Simulation summary

HSE06 predicts that Pd on Ba's site in rhombohedral BaTiO3 [R3m] has a shortest Pd–O bond length, q = +2 of 1.87 Å, a Pd dopant offset from the lattice site at q = +2 of 1.02 Å, a shortest Pd–O bond length, q = +1 of 1.92 Å, a Pd dopant offset from the lattice site at q = +1 of 1.34 Å, a shortest Pd–O bond length, q = 0 of 2.02 Å and a Pd dopant offset from the lattice site at q = 0 of 1.49 Å. r²SCAN predicts that a Pd atom occupying a La lattice site in cubic lanthanum sesquioxide (at the 8a Wyckoff position with 6 O nearest neighbours, average distance 2.45 Å) (remark: this charge state isn't settled) has a shortest Pd–O bond length, q = +4 of 1.97 Å, a Pd dopant offset from the lattice site at q = +4 of 0.35 Å, a shortest Pd–O bond length, q = +3 of 2.05 Å, a Pd dopant offset from the lattice site at q = +3 of 0.00 Å, a shortest Pd–O bond length, q = -1 of 2.16 Å and a Pd dopant offset from the lattice site at q = -1 of 0.00 Å.